Calculated properties

| Compound | Case | Method | Remark | Result |
|---|---|---|---|---|
| gallium zinc oxide (amorphous, 2 Ga per 1 Zn) | O atom (bonded to 3 Ga; to 2 Ga and 1 Zn without the defect; 1.71 Å from the defect) at interstitial H (charge -1; as a hydroxyl; nearest metals Ga at 2.4 Å, Ga at 2.4 Å, Ga at 2.6 Å, Ga at 2.9 Å and Ga at 3.0 Å) | LAK on r2SCAN geometries | such values missed their lab check; a learned potential made the glass; metals trap two of the electrons; includes a lasting rearrangement of the glass | ¹⁷O C_Q 2.88 MHz |
| indium zinc oxide (amorphous, 2 In per 1 Zn) | O atom (of a hydroxyl; neighbours Zn at 1.98 Å (which has 4 O), In at 2.09 Å (5 O), In at 2.52 Å (6 O); H at 0.977 Å; 0.98 Å from the defect) at interstitial H (charge -1; as a hydroxyl; nearest metals In at 2.4 Å, In at 2.5 Å, In at 2.6 Å, Zn at 2.6 Å and In at 2.9 Å) | DFT-r2SCAN | such values missed their lab check; a learned potential made the glass; the structure isn't a minimum in HSE06; it may ionize in a larger cell; metals trap two of the electrons, and in HSE06 such forms are almost never as stable as charge +1; includes a lasting rearrangement of the glass | ¹⁷O C_Q -4.78 MHz; EFG tensor asymmetry 0.70 |
| indium gallium oxide (amorphous, 1 In per 2 Ga) | O atom (bonded to 2 Ga; 2.08 Å from the defect) at interstitial H (charge -1; as a hydroxyl; nearest metals Ga at 2.5 Å, In at 2.7 Å, Ga at 3.1 Å, In at 3.2 Å and Ga at 3.2 Å) | HSE06 on r2SCAN geometries | such values missed their lab check; a learned potential made the glass; the structure isn't a minimum in HSE06; metals trap two of the electrons, and in HSE06 such forms are almost never as stable as charge +1; includes a lasting rearrangement of the glass | ¹⁷O C_Q 5.36 MHz |
| gallium zinc oxide (amorphous, 5 Ga per 1 Zn) | O atom (bonded to 2 Ga and 2 Zn at 1.90 to 2.07 Å), quenched sample no. 6, free of defects | DFT-r2SCAN | such values missed their lab check; a learned potential made the glass | ¹⁷O C_Q 1.44 MHz; EFG tensor asymmetry 0.71 |
| indium gallium oxide (amorphous, 3 In per 1 Ga) | O atom (bonded to 4 In at 2.03 to 2.28 Å), quenched sample no. 7, free of defects | HSE06 on r2SCAN geometries | such values missed their lab check; a learned potential made the glass; the sign means little, as η is near 1 | ¹⁷O C_Q -1.60 MHz |
| amorphous In-Ga-Zn oxide (In:Ga:Zn = 5:1:3) | O atom (bonded to 2 In and 2 Zn; 3.97 Å from the defect) at interstitial H (charge +1; as a hydroxyl; nearest metals Zn at 2.6 Å, In at 2.6 Å, In at 2.7 Å, In at 2.7 Å and In at 2.8 Å) | HSE06 on r2SCAN geometries | such values missed their lab check; a learned potential made the glass | ¹⁷O C_Q 2.63 MHz |
| amorphous InGaZnO_x (In/Ga/Zn molar ratio 1/1/2) | O atom (bonded to 1 In and 3 Zn; 3.68 Å from the defect) at an O vacancy with one H 2.1 Å away (charge -1; as H on metal; the missing O was bonded to 2 Ga and 1 Zn; the metals nearest to the vacant site are Ga at 1.4 Å, Ga at 1.4 Å, Zn at 2.1 Å, In at 3.1 Å and Zn at 3.1 Å) | DFT-r2SCAN | such values missed their lab check; a learned potential made the glass; metals trap two of the electrons, and in HSE06 such forms are almost never as stable as charge +1 | ¹⁷O C_Q -3.17 MHz; EFG tensor asymmetry 0.02 |
| amorphous InGaZnO_x (In/Ga/Zn molar ratio 1/2/1) | O atom (bonded to 2 Ga and 1 Zn at 1.83 to 1.95 Å), quenched sample no. 8, free of defects | HSE06 on r2SCAN geometries | such values missed their lab check; a learned potential made the glass | ¹⁷O C_Q 4.96 MHz |
| indium zinc oxide (amorphous, 1 In per 2 Zn) | O atom (bonded to 1 In and 3 Zn; 3.04 Å from the defect) at interstitial H (charge +1; as a hydroxyl; nearest metals Zn at 2.3 Å, Zn at 2.5 Å, Zn at 2.5 Å, In at 2.6 Å and Zn at 2.7 Å) | HSE06 on r2SCAN geometries | such values missed their lab check; a learned potential made the glass | ¹⁷O C_Q -2.57 MHz |
| indium gallium oxide (amorphous, 1 In per 5 Ga) | O atom (bonded to 2 Ga; to 3 Ga without the defect; 1.44 Å from the defect) at interstitial H (charge +1; as a hydroxyl; nearest metals Ga at 2.3 Å, Ga at 2.6 Å, Ga at 2.8 Å, Ga at 2.8 Å and Ga at 2.8 Å) | HSE06 on r2SCAN geometries | such values missed their lab check; a learned potential made the glass; the sign means little, as η is near 1 | ¹⁷O C_Q 5.46 MHz |
| amorphous InGaZnO_x (In/Ga/Zn molar ratio 3/2/1) | O atom (neighbours Ga at 1.83 Å (which has 3 O), Ga at 1.88 Å (4 O), Zn at 2.01 Å (4 O); 1.74 Å from the defect) at an O vacancy (charge 0; the missing O was bonded to 1 In, 1 Ga and 1 Zn; nearest metals Zn at 2.1 Å, In at 2.3 Å, Ga at 2.5 Å, Ga at 2.6 Å and Zn at 3.2 Å) | LAK on r2SCAN geometries | such values missed their lab check; a learned potential made the glass | ¹⁷O C_Q 4.22 MHz; EFG tensor asymmetry 0.32 |
| amorphous In-Ga-Zn oxide (In:Ga:Zn = 1:4:1) | O atom (bonded to 3 In; 3.41 Å from the defect) at interstitial H (charge +1; as a hydroxyl; nearest metals Zn at 2.4 Å, Ga at 2.5 Å, Ga at 2.5 Å, In at 2.7 Å and In at 2.8 Å) | LAK on r2SCAN geometries | such values missed their lab check; a learned potential made the glass | ¹⁷O C_Q 3.87 MHz |
| gallium zinc oxide (amorphous, 1 Ga per 2 Zn) | O atom (bonded to 1 Ga and 3 Zn at 1.84 to 2.30 Å), quenched sample no. 3, free of defects | HSE06 on r2SCAN geometries | such values missed their lab check; a learned potential made the glass | ¹⁷O C_Q 3.34 MHz |
| amorphous Ga-Zn oxide (Ga:Zn = 1:1) | O atom (bonded to 1 Ga and 3 Zn; 2.95 Å from the defect) at an O vacancy holding two H (charge 0; as two H on metals; the missing O was bonded to 2 Ga and 1 Zn; nearest metals Ga at 1.8 Å, Ga at 2.1 Å, Zn at 2.1 Å, Ga at 3.5 Å and Zn at 3.7 Å) | DFT-r2SCAN | such values missed their lab check; a learned potential made the glass | ¹⁷O C_Q 3.31 MHz; EFG tensor asymmetry 0.40 |
| gallium zinc oxide (amorphous, 1 Ga per 5 Zn) | O atom (bonded to 1 Ga and 3 Zn at 1.85 to 2.33 Å), quenched sample no. 7, free of defects | HSE06 on r2SCAN geometries | such values missed their lab check; a learned potential made the glass | ¹⁷O C_Q -3.58 MHz |
| amorphous In-Ga-Zn oxide (In:Ga:Zn = 4:1:1) | O atom (bonded to 2 In and 1 Ga; 3.76 Å from the defect) at interstitial H (charge +1; as a hydroxyl; nearest metals In at 2.5 Å, In at 2.5 Å, In at 2.8 Å, In at 3.0 Å and In at 3.3 Å) | HSE06 on r2SCAN geometries | such values missed their lab check; a learned potential made the glass | ¹⁷O C_Q 6.13 MHz |
| amorphous InGaZnO_x (In/Ga/Zn molar ratio 1/3/6) | O atom (bonded to 2 Ga and 1 Zn; 3.71 Å from the defect) at an O vacancy (charge +2; the missing O was bonded to 1 Ga and 3 Zn; nearest metals Zn at 2.2 Å, Ga at 2.3 Å, Zn at 2.5 Å, Zn at 2.6 Å and Ga at 3.1 Å) | HSE06 on r2SCAN geometries | such values missed their lab check; a learned potential made the glass; includes a lasting rearrangement of the glass | ¹⁷O C_Q 5.74 MHz |
| amorphous In-Ga-Zn oxide (In:Ga:Zn = 2:1:3) | O atom (bonded to 2 In and 2 Zn; 2.44 Å from the defect) at an O vacancy with one H 2.6 Å away (charge -1; as H on metal; the missing O was bonded to 3 In and 1 Zn; the metals nearest to the vacant site are In at 1.8 Å, Zn at 2.3 Å, In at 2.3 Å, In at 2.6 Å and Zn at 2.8 Å) | HSE06 on r2SCAN geometries | such values missed their lab check; a learned potential made the glass; it may ionize in a larger cell; metals trap two of the electrons, and in HSE06 such forms are almost never as stable as charge +1 | ¹⁷O C_Q 3.03 MHz |
| amorphous InGaZnO_x (In/Ga/Zn molar ratio 2/3/1) | O atom (bonded to 2 In and 1 Ga; 3.23 Å from the defect) at an O vacancy (charge +2; the missing O was bonded to 2 In and 2 Ga; nearest metals Ga at 2.1 Å, In at 2.3 Å, Ga at 2.4 Å, In at 2.7 Å and Ga at 3.3 Å) | HSE06 on r2SCAN geometries | such values missed their lab check; a learned potential made the glass | ¹⁷O C_Q 4.07 MHz |
| indium gallium oxide (amorphous, 2 In per 1 Ga) | O atom (bonded to 3 In and 1 Ga; 2.65 Å from the defect) at an O vacancy holding one H (charge +1; as H on metal; the missing O was bonded to 3 In and 1 Ga; nearest metals In at 2.2 Å, In at 2.2 Å, In at 2.2 Å, Ga at 2.3 Å and Ga at 4.0 Å) | DFT-r2SCAN | such values missed their lab check; a learned potential made the glass | ¹⁷O C_Q 2.80 MHz; EFG tensor asymmetry 0.59 |
| amorphous InGaZnO_x (In/Ga/Zn molar ratio 2/1/2) | O atom (bonded to 1 In and 3 Zn; 2.96 Å from the defect) at two interstitial H from a split H2 (charge 0; as one H on metal and a hydroxyl; the metals nearest to either H are Zn at 1.6 Å, In at 2.7 Å, In at 2.8 Å, Zn at 2.8 Å and In at 3.1 Å) | HSE06 on r2SCAN geometries | such values missed their lab check; a learned potential made the glass; the sign means little, as η is near 1 | ¹⁷O C_Q -3.49 MHz |
| amorphous In-Zn oxide (In:Zn = 1:1) | O atom (of a hydroxyl; neighbours Zn at 2.01 Å (which has 3 O), In at 2.17 Å (5 O); H at 1.001 Å; 1.0 Å from the defect) at an O vacancy holding two H (charge +2; as one H on metal and a hydroxyl; the missing O was bonded to 3 In and 1 Zn; nearest metals Zn at 1.8 Å, In at 2.2 Å, In at 2.3 Å, In at 2.8 Å and In at 3.0 Å) | LAK on r2SCAN geometries | such values missed their lab check; a learned potential made the glass; the sign means little, as η is near 1 | ¹⁷O C_Q -4.24 MHz; EFG tensor asymmetry 0.73 |
| indium zinc oxide (amorphous, 1 In per 3 Zn) | O atom (bonded to 1 In and 3 Zn; 2.92 Å from the defect) at two interstitial H from a split H2 (charge 0; as one H on metal and a hydroxyl; the metals nearest to either H are Zn at 1.6 Å, Zn at 2.3 Å, Zn at 2.4 Å, Zn at 2.4 Å and Zn at 2.6 Å) | HSE06 on r2SCAN geometries | such values missed their lab check; a learned potential made the glass | ¹⁷O C_Q 1.78 MHz |
| InGaZnO4 quenched into the amorphous state at 270 K ps⁻¹ | O atom (of a hydroxyl; neighbours In at 2.10 Å (which has 5 O), Zn at 2.14 Å (4 O), Zn at 2.23 Å (4 O); H at 0.975 Å; 0.97 Å from the defect) at interstitial H (charge +1; as a hydroxyl; nearest metals Zn at 2.3 Å, Zn at 2.6 Å, In at 2.7 Å, Ga at 2.7 Å and Zn at 2.7 Å) | HSE06 on r2SCAN geometries | such values missed their lab check; a learned potential made the glass | ¹⁷O C_Q -5.99 MHz; EFG tensor asymmetry 0.45 |